Calculated properties

With r2SCAN meta-GGA, we obtain for NNb (space group I4$_{1}$md) (biaxial ε$_{∥}$ = +2.4%, (001) plane) a (001) out-of-plane strain of -1.046 %.
Calculations on NbSi$_{4}$Ti$_{2}$Zr (space group Pm) with DFT (PBEsol) yield a min. optical phonon freq. at Γ (imag. as negative) of 149.7 cm-1, an EPC constant λ of 0.335 and an electronic mean free path at room temperature of 6.176 nm.
With r2SCAN meta-GGA, we obtain for Ge (space group P4$_{2}$/mnm) a longitudinal sound velocity v$_{l}$ (polycrystalline) of 4.871 km s⁻¹, a transverse wave speed c$_{T}$ in a polycrystalline solid of 2.867 km s⁻¹ and an elastic-constant Debye temperature T$_{D}$ of 319.4 K. In experiments on Ge (Fd-3m), the longitudinal speed of sound is 5.41 km/s and the transverse speed of sound is 3.18 km/s (298 K, quasi-isotropic). In experiments on Ge (diamond, Fd-3m), the Debye temperature is 360 K (mean value).
Calculations on Nb$_{4}$Ni$_{5}$RuTi$_{2}$ (space group I4mm) with optB86b-vdW yield an electronic DOS in a window of about ±0.4 eV centered on the Fermi energy of 0.939 states/eV per atom.
With HSE06+D3(BJ), we obtain for HfTiS2Se2 (space group P-3m1) a cell volume per atom of 20.7 A^3/atom.
With HSEsol, we obtain for CaZn$_{3}$ (space group Pm$\bar{3}$m) a calculated VBM–CBM gap of 0.00 eV.
Calculations on Nb$_{3}$Ta$_{4}$Ti (space group P4/mmm) with r2SCAN meta-GGA yield a theoretical density of 12.18 g/cc, an average nearest-neighbour interatomic distance of 2.847 Å, a lattice parameter along the a axis of 3.300 Å, a lattice parameter c of 13.15 Å and an avg. NN distance at the Ti site (8 neighbors) of 2.856 Å.
With DFT (PBEsol), we obtain for B$_{2}$FeRuSr (space group I$\bar{4}$m2) an electronic DOS in a window of about ±0.2 eV centered on the Fermi energy of 0.601 states/eV per atom, a spin polarization near the Fermi level of -18.27 % and a largest single-site spin moment (m$_{max}$) of 1.147 μB.
With r2SCAN meta-GGA, we obtain for Li5HF4 (space group R-3m) (+2% biaxial strain in the (0001) plane) a cell volume per atom of 8.2 A^3/atom.
Calculations on ScSbO4 (space group Cmmm) (-0.8% uniaxial strain along [010]) with DFT (PBEsol) yield a cell volume per atom of 11.8 A^3/atom.
With r2SCAN meta-GGA, we obtain for ordered Mg$_{0.5}$Zn$_{0.5}$Se$_{0.5}$Te$_{0.5}$ (space group R3m) (ε$_{biax}$ = +1.6% in the (0001) plane, all other strains zero) an average nearest-neighbour interatomic distance of 2.562 Å, a shortest center-to-vertex distance in the Mg coordination polyhedron of 2.617 Å and a distance from Mg to its farthest first-shell neighbor of 2.833 Å.
With rigid-ion Morse (force field), we obtain for Ruddlesden-Popper Sr3Fe2O6 (space group I4/mmm) (+4.5% shear strain between [001] and [110]) (remark: not the ground state) a ΔE vs. the undeformed cell of 3.780 meV atom⁻¹ and a τ$_{shear}$ of 1.939 GPa.